Ag2 Au1 Cu3 Zn8 (space group Pm, #6), at 10 GPa | DFT (PBEsol) (remark: doubtful: the cell's symmetry or starting geometry may have kept it from a lower structure) | volume: 13.1 Å³ per atom